First-principles data

compound & symmetry & system & theory & remark & distance between the Al-As neighbours that the load stretches most (at 14% compressive strain) [Å] & distance between the Al-As neighbours that the load stretches most (at 16% compressive strain) [Å] & distance between the Al-As neighbours that the load stretches most (at 18% compressive strain) [Å] & distance between the Al-As neighbours that the load stretches most (at 19% compressive strain) [Å] & distance between the Al-As neighbours that the load stretches most (at 20% compressive strain) [Å] \\
\hline
AlAs & #216 & under [110] uniaxial compressive stress & DFT-r2SCAN & past the first instability in r2SCAN & 2.433 & 2.427 & 2.422 & 2.422 & 2.424 \\